DFT results

[r2SCAN meta-GGA] bcc Mo asymmetric Σ75 (3 -4 0)/(2 -11 10) GB, 52.2° misorientation, with interstitial N, site ranked 18 of 147 by stability with a machine-learned interatomic potential (1 = most stable), 0.67 solute atoms/nm² (remark: not checked against measurements): solute energy relative to that at its most favourable site in bulk Mo (negative values indicate a segregation tendency) = -1.53 eV
[transition-state theory on r²SCAN+rVV10 (no better than guessing on published processes)] bare Mo(110) versus amorphous Si3N4 with 4.3 NH2 and 4.3 NH per nm², initial uptake of MoCl5 after the inhibitor 1,2,4-triazole (100 Pa; a full layer wherever it stays), precursor partial pressure 10 Pa (remark: this method missed its lab check on sticking probabilities; first steps on ideal surfaces, not a film's selectivity; one patch of a glass that a learned potential made; the slab has a lower form; this approach missed its lab check on selectivity; uptake on Mo(110) may be too high; uptake on Si3N4 may be too high): log10 of the uptake selectivity for Mo(110) over Si3N4 (ratio of rates) at 250 °C = 0.0, log10 of the uptake selectivity for Mo(110) over Si3N4 (ratio of rates) at 400 °C = 0.1, log10 of the uptake selectivity for Mo(110) over Si3N4 (ratio of rates) at 550 °C = 0.5
[DD-PBE0 on HSE06 geometries] diamond cubic silicon [Fd-3m], interstitial iridium (Ir(i)), charge 0, spin 1/2, about Cs symmetry, nucleus: Si with 4 Si at 2.33 to 2.52 Å and 1 Ir at 2.44 Å, 3.96 Å from the atom with the most spin, mean of 2 alike (remark: the isotropic part lacks core polarization): ²⁹Si isotropic hyperfine coupling constant = 3.76 MHz, ²⁹Si anisotropic hyperfine parameter b (with A∥ = a + 2b) = -2.75 MHz
[r²SCAN on r²SCAN+rVV10 geometries] NH2/NH-terminated β-Si3N4(0001) with 6.0 NH2 nm⁻² and 6.0 NH nm⁻², Si atom (in C4H12NSi; bonded to 2 H and N, and to N of the surface) of the adsorbed product of the step N-H* + SiH2(NEt2)2 → N-SiH2(NEt2)* + HNEt2, adsorbed at an areal density of 0.67/nm² (remark: the product may have lower forms): ground-state partial charge on Si from Bader analysis = 2.87 e, atoms-in-molecules (AIM) charge on Si with the core vacancy present and its charge counted = 2.47 e, adsorbate's uptake of Bader electrons in response to core ionisation (overstates the charge transfer) = 0.33
[ωB97M-V//PBE0-D3(BJ)] gaseous Re(CO)4: multiplicity of the most stable spin state = 2
[PBEsol ΔSCF on r²SCAN+rVV10 geometries] hydroxylated wurtzite ZnO(0001), with 5.6 bridging OH per nm², surface O atom (bonded to H and Zn, and to Ga of the adsorbate; donating an H bond to O; 0.4 Å above the adsorbate-free surface's top heavy atom) beside the adsorbed product of the step O-H* + GaMe3 → O-GaMe2* + CH4, coverage 0.92 per nm² (remark: its lab check passed, but had no case like this; the slab has an unscreened polarization field; the slab's own field lowers the top's lines by roughly 0.2 eV against the substrate's; the product may have lower forms): EB(O 1s) (adsorbate-free surface E_vac = 0, calibrated to one experimental line) = 534.49 eV, O 1s binding energy shift relative to the substrate peak = 0.96 eV
[LAK on r²SCAN geometries] non-crystalline InGaZnO4 formed by cooling at 3 kelvin per picosecond, Ga atom (bonded to 5 O; 3.72 Å from the defect) at interstitial H (charge -1; as H on metal; nearest metals Zn at 1.8 Å, In at 1.9 Å, Zn at 2.5 Å, In at 3.4 Å and Zn at 3.5 Å) (remark: such values missed their lab check; a learned potential made the glass; usually not the lowest form at this charge; includes a lasting rearrangement of the glass): ⁷¹Ga C_Q = 25.1 MHz
[one-shot HSE06 on r²SCAN+rVV10 orbitals and geometries] slab model of the tetragonal HfO2 (112) surface (P42/nmc, free-standing, 8 cation layers), reference cell for hkl: 3.6 × 3.6 × 5.2 Å, adsorbate loading per face: 4 H2O per 36 Å² (remark: not checked against measurements): energy of the uncleaved crystal above the bulk monoclinic phase (space group P21/c) = 155.5 meV per cation
[PBE0-D3(BJ)//ωB97X-D3(BJ)] the gas-phase dissociative ionization e⁻ + MgCl(OEt) → Mg(OEt) + Cl⁺ + 2 e⁻ (remark: not checked against measurements): reaction threshold energy from thermochemistry at 0 K = 17.63 eV
[DFT-LDA] anatase TiO2 with 1 Ti replaced by Ge in a supercell of 8 formula units, relaxed to zero stress (remark: the same calculation in r2SCAN+rVV10 missed its lab check; these methods wrongly put other TiO2 phases below rutile): total energy with respect to the rutile phase = -12.0 meV per formula unit
[HSE06 + Boltzmann transport with a constant relaxation time] CuScSi [Pnma], r2SCAN-relaxed structure, b < a < c (remark: the same calculation in r2SCAN missed its lab check on Hall coefficients for a constant mean free path): ordinary low-field Hall coefficient RH for B ∥ a at 295 K (negative for electrons) = 11.8 ×10⁻¹⁰ m³/C, ordinary RH at 295 K (H ∥ b, low-field limit, negative if electron-like) = -0.122 ×10⁻¹⁰ m³/C, ordinary weak-field Hall coefficient at 295 K with the field along the c axis (negative for electron-like carriers) = 32.8 ×10⁻¹⁰ m³/C, ordinary Hall effect (OHE) coefficient averaged over orientations at 295 K (weak field, negative for electrons) = 14.8 ×10⁻¹⁰ m³/C
[PBE0-D3(BJ)//ωB97X-D3(BJ)] the gas-phase reaction SiCl3(CH2CH2CH3) + B(OH)(OSiH3)2 → SiCl2(CH2CH2CH3)(OB(OSiH3)2) + HCl, second reactant: a molecular model of boron's hydroxyl; surface modeled: silica (remark: not checked against measurements): ΔH_rxn at 298 K = -12.8 kJ/mol
[ωB97M-V//r²SCAN+rVV10] bare bixbyite In2O3(111), ligand transfer O* + NbF5 → O-NbF4* + F*, which hands F to a top In atom (originally bonded to 5 O), 1.78 nm² cell (remark: not checked against measurements; a higher saddle may lie on the way): E(TS) − E(adsorbed state) = 1.05 eV, energy of the transition state relative to the isolated reactants = -1.56 eV, transition-state energy relative to the final state, ETS − EFS = 0.66 eV
[ωB97X-D3(BJ)] transition state for the gas-phase silylation reaction Ti(CH3)Cl3 + Si2H6 → Ti(SiH3)Cl3 + SiH3CH3, on the singlet potential energy surface: distance between the Ti and C atoms of the bond being broken = 2.26 angstrom, Mayer bond order of the breaking Ti–C bond = 0.63, scissile Si–Si bond length = 2.46 angstrom, Si-Si Mayer bond order (breaking bond) = 0.58, d(Ti–Si) of the forming bond = 2.74 angstrom, MBO of the forming Ti–Si bond = 0.47
[r²SCAN-D4/SMD//B3LYP-D4 with no outer waters] aqueous conversion of [Ru(NO3)(OH)(H2O)4] (octahedral, singlet, ligand bound by 1 O) to [Ru(NO3)(OH)(H2O)3] (octahedral, singlet, ligand bound by 2 O), balanced by liquid water; ligand, in any protonation state: nitrate (remark: not checked against measurements): Gibbs energy change under standard-state conditions at 25 °C = -1.1 kJ/mol
[rev-vdW-DF2] the reaction CH2CCCHCHCHCC* → CH2CCCHCHCH* + C2* on Al/Ir-terminated IrAl(110): breaking C–C bond length in the transition state = 2.01 angstrom, ν_imag of the transition state (magnitude, slab frozen) = 352 cm-1, net adsorbate charge at the transition state from Bader analysis = -2.24 e, ZPE correction to the forward barrier = -0.05 eV
[harmonic transition-state theory on r²SCAN+rVV10//rev-vdW-DF2] CHCC* fragmentation step giving CH* + C2* on a RhAl(110) slab with an Al/Rh mixed termination (remark: the same calculation in rev-vdW-DF2 missed its lab check on barriers): log10 k_fwd (s⁻¹) at 200 °C = -1.0, log10 k_fwd (s⁻¹) at 300 °C = 1.4, log10 k_fwd (s⁻¹) at 400 °C = 3.2, log10 of the reverse rate constant in s⁻¹ at 300 °C, per site at unit coverages = 2.0
[optB88-vdW//rev-vdW-DF2] dissociation of adsorbed SiH2Cl into adsorbed SiH2 and an adsorbed Cl atom on Ni-terminated δ-Ni2Si(100) (axes b < a < c) (remark: not checked against measurements): reaction energy with each species adsorbed separately = 0.17 eV
[PBEsol on rescaled r²SCAN geometries] NbP [I41md], free-standing 0.66 nm thick (112) film, 6 atomic layers, unlike faces with the top one Nb-terminated, 300 K, current along [1-10] (remark: not checked against measurements; functionals differ widely on its moments): Sharvin conductance per width GSh/W at a Fermi-level offset of -0.2 eV = 3.38 G₀/nm, Sharvin conductance per width GSh/W at a Fermi-level offset of -0.1 eV = 3.48 G₀/nm, Sharvin conductance per width GSh/W at a Fermi-level offset of +0.1 eV = 4.13 G₀/nm, Sharvin conductance per width GSh/W at a Fermi-level offset of +0.2 eV = 4.36 G₀/nm
[r²SCAN+rVV10] Ni on Pd's site in free-standing monolayer PdSe2 (pentagonal) (remark: not checked against measurements): formation energy when neutral (from fcc Ni and fcc Pd) = 0.28 eV
[harmonic transition-state theory on rev-vdW-DF2] reaction AlH3(N(CH3)3)* → AlH2(N(CH3)3)* + H* on Al-terminated RuAl(100) precovered with 14.9 Al per nm², cell cross-section 1.07 nm^2 (remark: this method missed its lab check on clean surfaces' barriers; a bond is so stretched that an adsorbate may be little more than its pieces; an adsorbed state may be short-lived; the layer is metastable; may be too fast, as any rise to the separated fragments isn't counted): log10 k_fwd (s⁻¹) at 200 °C = 10.9, log10 k_fwd (s⁻¹) at 300 °C = 11.0, log10 k_fwd (s⁻¹) at 400 °C = 11.1
[B2GP-PLYP-D3(BJ)//ωB97X-D3(BJ)] dissociative attachment of a free electron to InCl2I (gas phase, products InClI⁻ and Cl) (remark: not checked against measurements): reaction threshold energy from thermochemistry at 0 K = 0.25 eV
[rev-vdW-DF2] NF3 on the unpassivated, Ti-terminated (111) surface of TiN, coverage 1.08 per nm², reacted: split into N (on Ti) and 3 × F (on Ti), 3 F-N bonds opened (remark: the same calculation in r2SCAN+rVV10 missed its lab check; other products may be lower): E_ads for reactive adsorption from the gas phase (negative if exothermic) = -17.06 eV
[HSE06 hybrid DFT] tetragonal PbTiO3 [P4mm], interstitial Cu (remark: a lower state may be missing; less sure for a partly filled d or f shell; a charge may not be stable; the host's gap is unsure; this method missed its lab check): (3+/2+) charge transition level above the VBM = 0.22 eV, (3+/2+) charge transition level below the CBM = 2.92 eV